* InGaNAs in P3m1, +0.5% biaxial strain in the (11-20) plane: DFT-r2SCAN volume 19 Å³/atom
* NbHfCN in P3m1: LAK (remark: doubtful: it includes the strain energy of another functional's geometry) formation energy -1.1 eV/atom
* Fe2GeSi in P21, at 4.5 GPa: DFT-PBE longest distance from Fe to its first shell of neighbours 2.824 Å, change in volume -2.308 %
* GaFe₂InO₆ in P-3m1, -1.5% biaxial strain parallel to (10-10): MACE-MPA-0 (machine-learned potential) energy relative to the unstrained cell 2.756 meV/atom, mean in-plane stress, positive in tension -2.511 GPa